Simulation summary

Formula  Space group  System  Method  Remark  Seebeck coefficient S at T = 300 K and doping concentration 1e+18 cm⁻³ [uV/K]  Seebeck coefficient S at T = 300 K and doping concentration 1e+19 cm⁻³ [uV/K]  Seebeck coefficient S at T = 300 K and doping concentration 1e+20 cm⁻³ [uV/K]  Seebeck coefficient S at T = 300 K and doping concentration 1e+21 cm⁻³ [uV/K]
orthorhombic ordered HgSe$_{0.25}$S$_{0.75}$  Pmn2$_1$, no. 31  holes in the valence band  r2SCAN + spin-orbit coupling  The undoped crystal's own electrons and holes change the coefficient by 10 μV/K or more up to 10¹⁹ per cm³ at 300 K, up to 10²⁰ at 600 K and up to 10²⁰ at 900 K, and the second set's often at heavier doping and lower temperature too. Those values, of which some even have their sign reversed, hang on the overlap, and on giving electrons and holes the same relaxation time. r2SCAN can close a real gap  -48  74  152  53